DFT results

rhombohedral Li7NbO6 [R3]
functional: r²SCAN
electron polaron level below the CBM: 1.93 eV
self-trapping energy of the electron polaron: 0.83 eV
self-trapping energy of a metal- or metalloid-centered electron polaron: 0.83 eV

wolframite-type ScTaO4 [P2/c]
functional: r²SCAN
electron polaron level below the CBM: 1.19 eV
self-trapping energy of the electron polaron: 0.41 eV
self-trapping energy of a metal- or metalloid-centered electron polaron: 0.41 eV

SrAu2(SO4)4 [Fddd]
functional: r²SCAN
electron polaron level below the CBM: 1.86 eV
self-trapping energy of the electron polaron: 0.97 eV
depth of the self-trapped electron level on Au: 1.86 eV

orthorhombic BaTi4O9 [Pmmn]
functional: r2SCAN+rVV10
electron polaron level below the CBM: 0.70 eV
self-trapping energy of the electron polaron: 0.20 eV
depth of the self-trapped electron level on Ti: 0.70 eV

orthorhombic RbKTeO4 [Ama2]
functional: r²SCAN
electron polaron level below the CBM: 2.59 eV
self-trapping energy of the electron polaron: 0.66 eV
depth of the self-trapped electron level on Te: 0.00 eV

corundum-type Mg4Ta2O9
functional: r²SCAN
electron polaron level below the CBM: 1.88 eV
self-trapping energy of the electron polaron: 0.66 eV
depth of the self-trapped electron level on Ta: 1.88 eV

ferroelectric LiTaO3 [R3c]
functional: r²SCAN
electron polaron level below the CBM: 0.90 eV
self-trapping energy of the electron polaron: 0.17 eV

monoclinic Sn2WO5 [P2_1/c]
functional: r2SCAN+rVV10
electron polaron level below the CBM: 1.02 eV
self-trapping energy of the electron polaron: 0.32 eV
depth of the self-trapped electron level on W: 1.02 eV

monoclinic La2Mo3O12 [C2/c]
functional: r²SCAN
electron polaron level below the CBM: 1.87 eV
self-trapping energy of the electron polaron: 0.85 eV

orthorhombic YBO3 [Cmcm]
functional: r²SCAN
electron polaron level below the CBM: 1.65 eV
self-trapping energy of the electron polaron: 0.48 eV
depth of the self-trapped electron level on Y: 1.65 eV

rhombohedral Bi2CdTiO6 [R3]
functional: r²SCAN
electron polaron level below the CBM: 1.28 eV
self-trapping energy of the electron polaron: 0.49 eV
self-trapping energy of a metal- or metalloid-centered electron polaron: 0.49 eV

cubic Mg6GeO8 [Fm-3m]
functional: r²SCAN
electron polaron level below the CBM: 1.87 eV
self-trapping energy of the electron polaron: 0.09 eV

orthorhombic BiVO4
functional: r²SCAN
electron polaron level below the CBM: 1.52 eV
self-trapping energy of the electron polaron: 0.60 eV

monoclinic LaV3O9 [P2_1/m]
functional: r²SCAN
electron polaron level below the CBM: 1.34 eV
self-trapping energy of the electron polaron: 0.50 eV
depth of the self-trapped electron level on V: 1.34 eV

cubic Ca2Ta2O7 [Fd-3m]
functional: r²SCAN
electron polaron level below the CBM: 0.86 eV
self-trapping energy of the electron polaron: 0.23 eV
self-trapping energy of a metal- or metalloid-centered electron polaron: 0.23 eV

monoclinic Pb4Zr3TiO12 [Pm]
functional: r²SCAN
electron polaron level below the CBM: 1.43 eV
self-trapping energy of the electron polaron: 0.62 eV
self-trapping energy of a metal- or metalloid-centered electron polaron: 0.62 eV